Computed values

Q: What does r²SCAN give for ordered ZnGa0.5Al1.5O4 (R-3m, #166)?
A: The V/N is 9.6 A^3/atom.

Task: estimate the r2SCAN-L result for In3SbSe2 (I4/mmm, #139) (uniaxial strain ε = +2.4% along [110]).
Answer: V/N 26.8 A^3/atom

Task: estimate the PET-MAD-S 1.6 (machine-learned potential) result for PdAu (C2/m, #12).
Answer: V/N 16.3 A^3/atom

Task: estimate the SevenNet-0+D3(BJ) (machine-learned potential) result for Mg4CdZnO6 (P-3m1, #164).
Answer: V/N 10.1 A^3/atom

Q: What does PBEsol give for ordered Al0.5In0.25Ga0.25P0.25Sb0.75 (Amm2, #38)?
A: The V/N is 28.0 A^3/atom.

Q: What does r²SCAN give for ordered TiTa0.5Nb0.5Cu4 (C2/m, #12) (ε_biax = -2% in the (010) plane)?
A: The V/N is 12.9 A^3/atom.

Task: estimate the PET-MAD-S 1.6 (machine-learned potential) result for TiVCSi (Pmm2).
Answer: V/N 12.7 A^3/atom

Task: estimate the r²SCAN result for ordered Sc2Se1.75S1.25 (C2, #5).
Answer: V/N 23.0 A^3/atom